Simulation summary

CaSi2O5 in P-1, substitutional lithium impurity at the calcium site, Wyckoff site 2i, x = 0.11, y = 0.53, z = 0.21 by r2SCAN with HSE06 band edges (remark: further charges may be stable) -> ZPL position for electron capture by a center of charge 0 5.35 eV, Franck-Condon shift d_FC for capture of an electron by a center of charge 0 1.36 eV, ⟨ħω⟩ (e⁻ capture, initial q = 0) 79 meV, HR factor S, lower limit (e⁻ capture, charge state 0) 17.3, classical electron capture barrier for charge state 0 2.92 eV, luminescence band maximum for radiative capture of an electron by the defect with charge 0 3.99 eV
4H-SiC, diffusion of interstitial oxygen, q = -2 by HSE (remark: this method missed its lab check) -> migration energy within the (0 0 1) plane 3.10 eV
ordered Cd0.2Zn0.8S(11-20) surface in P3m1, CdZn4S5 termination above CdZn4S5 by r²SCAN -> mean of the two principal surface stresses (tension positive) 0.3 N/m
ordered Hg0.5Cd0.5Te in P3m1, substitutional fluorine impurity at the tellurium site, 1a site (0, 0, 0.37), most favorable growth conditions for the defect by r2SCAN+rVV10 with HSE06 band edges (remark: further charges may be stable) -> defect formation energy at mid-gap 1.23 eV
CeNiAl4(010) surface in Cmcm, Al termination above Ce and, on the other side, 2 Al termination above Al by r²SCAN -> average surface formation energy 1.42 J/m2, mean direction-averaged surface stress (tensile positive) 0.2 N/m
C2H12F6N2O6P2U2(-111) surface in P-1, H termination above HF by r2SCAN+rVV10 -> local magnetic moment of the topmost U atoms 1.61 μ_B
K2ThSeS2 in C2/m, substitutional fluorine impurity at the sulfur site by r2SCAN+rVV10 with HSE06 band edges (remark: further charges may be stable) -> (+1/0) charge transition level above the VBM 3.16 eV, (+1/0) charge transition level below the CBM 0.51 eV
Ta2MoO6(310) surface in C2/m, O termination above O, TaO and Mo by r²SCAN -> surface energy 1.13 J/m2
Cs3Re3S4I4 in Fm-3m, neutral Cs vacancy, Cs-rich by r2SCAN+rVV10 -> energy of formation 4.78 eV
C12H12BN8Tl(-111) surface in P-1, N (out of C2N2H) termination above H (out of C2H), CH (out of CH2), C, H, H (out of CH2), 2 H, 2 C (out of C2H), C2NH (out of C2N2H) and N by r2SCAN+rVV10 -> Δz of surface N (positive away from the slab center) -0.08 Å
La2MnIr3(0001) surface in R-3m, a half layer of Mn termination above La by r²SCAN -> mean of the two principal surface stresses (tension positive) 3.5 N/m
MnFe(BO3)2 in P-1, (11-1) surface, ending in 2 O over MnFeB2O2, from the bulk band edges by HSE -> ionization energy 7.66 eV